ωB97M-V//ωB97X-D3(BJ) run on the gas-phase ion-pair formation e⁻ + SeCl(SMe) → Se(SMe)⁺ + Cl⁻ + e⁻ (remark: not checked against measurements) finished: E_th (thermochemical, 0 K) = 7.29 eV